| formula | space group | system | theory | result |
|---|---|---|---|---|
| ScRh3C | Pm-3m | Sc 2p core level, reference: scandium, in space group 194 | DFT (r2SCAN) | binding energy with respect to EF 399.72 eV; core-level shift 1.42 eV; initial-state contribution to the core-level shift 0.67 eV; final-state contribution to the core-level shift 0.75 eV |
| CoNi3Si8 | Pm-3m | Si(2p3/2) photoemission peak | hybrid DFT (HSE06) | binding energy with respect to EF 100.10 eV |
| purple plague (AuAl2) | Fm-3m | Au(4f7/2) photoemission peak | hybrid DFT (HSE06) | binding energy with respect to EF 84.78 eV |
| eta-Mn3N2 | - | N(1s) photoemission peak, reference: TiN, in space group 225 | DFT (r2SCAN) | binding energy with respect to EF 396.78 eV; core-level shift -0.39 eV; initial-state contribution to the core-level shift -0.18 eV; final-state contribution to the core-level shift -0.21 eV |
| Cu3AsS4 | I-42m | As(3d) photoemission peak, reference: arsenic, in space group 166 | DFT (r2SCAN) | binding energy with respect to EF 42.81 eV; core-level shift 1.11 eV; initial-state contribution to the core-level shift 1.31 eV; final-state contribution to the core-level shift -0.20 eV |
| AlB2-type YB2 | - | Y(3d) photoemission peak, reference: yttrium, in space group 194 | DFT (r2SCAN) | binding energy with respect to EF 154.44 eV; core-level shift -1.36 eV; initial-state contribution to the core-level shift -1.86 eV; final-state contribution to the core-level shift 0.49 eV |
| MoAl12 | Im-3 | Al(2p3/2) photoemission peak | hybrid DFT (HSE06) | binding energy with respect to EF 72.41 eV |
| Nb3S4 | P63/m | Nb(3d5/2) photoemission peak | hybrid DFT (HSE06) | binding energy with respect to EF 202.11 eV |
| Mo2C | P-31m | Mo(3d5/2) photoemission peak | hybrid DFT (HSE06) | binding energy with respect to EF 227.13 eV |
| Mn5Si3-type Zr5Si3 | P63/mcm | Si 2p3/2 core level | hybrid DFT (HSE06) | binding energy with respect to EF 98.47 eV |
| LaBi3 | I4/mmm | La(3d5/2) photoemission peak | hybrid DFT (HSE06) | binding energy with respect to EF 827.11 eV |
| MgZn2-type BaMg2 | - | Mg(2p) photoemission peak, reference: magnesium, in space group 194 | DFT (r2SCAN) | binding energy with respect to EF 49.20 eV; core-level shift -0.30 eV; initial-state contribution to the core-level shift -0.20 eV; final-state contribution to the core-level shift -0.10 eV |
| Pr2Ru3Ge5 | P4/mnc | Ge(3d) photoemission peak, reference: germanium, in space group 227 | DFT (r2SCAN) | binding energy with respect to EF 28.73 eV; core-level shift -0.63 eV; initial-state contribution to the core-level shift -0.31 eV; final-state contribution to the core-level shift -0.33 eV |
| Nb3V3Rh2 | R32 | V(2p) photoemission peak, reference: vanadium, in space group 229 | DFT (r2SCAN) | binding energy with respect to EF 512.74 eV; core-level shift 0.64 eV; initial-state contribution to the core-level shift 0.66 eV; final-state contribution to the core-level shift -0.02 eV |
| Nb2GaC MAX phase | P63/mmc | Nb(3d) photoemission peak, reference: niobium, in space group 229 | DFT (r2SCAN) | binding energy with respect to EF 203.43 eV; core-level shift 1.13 eV; initial-state contribution to the core-level shift 1.11 eV; final-state contribution to the core-level shift 0.03 eV |
| CsCl-type MnZn | - | Mn(2p) photoemission peak, reference: ferromagnetic MnP, in space group 62 | DFT (r2SCAN) | binding energy with respect to EF 638.93 eV; core-level shift 0.23 eV; initial-state contribution to the core-level shift 0.06 eV; final-state contribution to the core-level shift 0.18 eV |
| YB12 | Fm-3m | B(1s) photoemission peak | hybrid DFT (HSE06) | binding energy with respect to EF 187.15 eV |
| rock-salt ScSe | - | Sc(2p) photoemission peak, reference: scandium, in space group 194 | DFT (r2SCAN) | binding energy with respect to EF 399.19 eV; core-level shift 0.89 eV; initial-state contribution to the core-level shift 1.37 eV; final-state contribution to the core-level shift -0.49 eV |
| Ta2Te3 | C2/m | Ta(4f) photoemission peak, reference: tantalum, in space group 229 | DFT (r2SCAN) | binding energy with respect to EF 22.65 eV; core-level shift 1.05 eV; initial-state contribution to the core-level shift 1.09 eV; final-state contribution to the core-level shift -0.04 eV |
| BaAg2Sn | R-3m | Ag 3d core level, reference: silver, in space group 225 | DFT (r2SCAN) | binding energy with respect to EF 368.87 eV; core-level shift 0.57 eV; initial-state contribution to the core-level shift 0.50 eV; final-state contribution to the core-level shift 0.07 eV |
| Ca2Pd3Ge | R-3m | Ca(2p) photoemission peak, reference: calcium, in space group 225 | DFT (r2SCAN) | binding energy with respect to EF 345.69 eV; core-level shift -0.51 eV; initial-state contribution to the core-level shift -1.00 eV; final-state contribution to the core-level shift 0.49 eV |
| W2N | P63/mmc | W(4f) photoemission peak, reference: tungsten, in space group 229 | DFT (r2SCAN) | binding energy with respect to EF 31.44 eV; core-level shift 0.04 eV; initial-state contribution to the core-level shift 0.18 eV; final-state contribution to the core-level shift -0.14 eV |
| Cr3PdN | P-4m2 | Cr(2p) photoemission peak, reference: chromium, in space group 229 | DFT (r2SCAN) | binding energy with respect to EF 573.25 eV; core-level shift -1.01 eV; initial-state contribution to the core-level shift -1.24 eV; final-state contribution to the core-level shift 0.23 eV |
| cubic NbN | - | N(1s) photoemission peak, reference: TiN, in space group 225 | DFT (r2SCAN) | binding energy with respect to EF 397.72 eV; core-level shift 0.55 eV; initial-state contribution to the core-level shift 0.78 eV; final-state contribution to the core-level shift -0.23 eV |
| SrAuBi2 | Cmcm | Bi 4f core level, reference: bismuth, in space group 166 | DFT (r2SCAN) | binding energy with respect to EF 156.78 eV; core-level shift -0.22 eV; initial-state contribution to the core-level shift 0.04 eV; final-state contribution to the core-level shift -0.26 eV |
| Ir2P | Fm-3m | P(2p) photoemission peak, reference: CoP, in space group 62 | DFT (r2SCAN) | binding energy with respect to EF 130.64 eV; core-level shift 1.14 eV; initial-state contribution to the core-level shift 0.59 eV; final-state contribution to the core-level shift 0.55 eV |
| RhSn2 | Cmce | Rh(3d) photoemission peak, reference: rhodium, in space group 225 | DFT (r2SCAN) | binding energy with respect to EF 306.85 eV; core-level shift -0.35 eV; initial-state contribution to the core-level shift -0.73 eV; final-state contribution to the core-level shift 0.37 eV |
| SrRh2P2 | I4/mmm | P(2p3/2) photoemission peak | hybrid DFT (HSE06) | binding energy with respect to EF 129.46 eV |
| NbNiGe | Pnma | Nb 3d core level, reference: niobium, in space group 229 | DFT (r2SCAN) | binding energy with respect to EF 203.41 eV; core-level shift 1.11 eV; initial-state contribution to the core-level shift 1.22 eV; final-state contribution to the core-level shift -0.11 eV |
| Y4C7 | P21/c | Y(3d) photoemission peak, reference: yttrium, in space group 194 | DFT (r2SCAN) | binding energy with respect to EF 155.84 eV; core-level shift 0.04 eV; initial-state contribution to the core-level shift -0.89 eV; final-state contribution to the core-level shift 0.93 eV |
| cubic V3Si | - | Si(2p) photoemission peak, reference: silicon, in space group 227 | DFT (r2SCAN) | binding energy with respect to EF 98.25 eV; core-level shift -0.54 eV; initial-state contribution to the core-level shift -0.40 eV; final-state contribution to the core-level shift -0.15 eV |
| pyrochlore Y2Ir2O7 | - | O(1s) photoemission peak, reference: IrO2, in space group 136 | DFT (r2SCAN) | binding energy with respect to EF 529.32 eV; core-level shift -0.68 eV; initial-state contribution to the core-level shift -1.18 eV; final-state contribution to the core-level shift 0.50 eV |